DFT results

Within PBEsol ΔSCF on r2SCAN+rVV10 geometries, a C atom (bonded to H and 2 C; one of 2 alike) of intact adsorbed thiophene on pristine monoclinic HfO2(-111) (coverage 0.76 per nm²) (remark: not checked against measurements) is found to have a core-level C 1s binding-energy shift (relative to C bonded to H and 2 C in gaseous thiophene) of -0.21 eV.

A C atom (in a molecule with no bond to the surface; bonded to 3 H and C; one of 6 alike) of intact adsorbed W(NtBu)2(NMe2)2 on hydroxylated α-Al2O3 (0001) facet with bridge-bonded OH at a surface concentration of 15.3/nm² (coverage 0.73 per nm²) was studied in PBEsol ΔSCF on r2SCAN+rVV10 geometries (remark: not checked against measurements), where its core-level C 1s binding-energy shift (relative to C bonded to 3 H and C in gaseous W(NtBu)2(NMe2)2) equals -0.80 eV.

Within PBEsol ΔSCF on r2SCAN+rVV10 geometries, a C atom (in C5H8O2; bonded to O and 2 C, and to C of the surface) of reacted acetylacetone (enol) (turned into C6H11O2 (with CH3 from the slab, on Si)) on amorphous SiO2 terminated with 2.1 OSiMe3 and 2.1 OH per nm² (coverage 0.69 per nm²) (remark: not checked against measurements; one small patch, and a learned potential made the glass; the surface is metastable, as it has a lower form; other products may be lower) is found to have a core-level C 1s binding-energy shift (relative to C bonded to O and 2 C in gaseous Hacac, 1.25, 1.43 and 1.50 Å from its heavy neighbours) of -1.35 eV.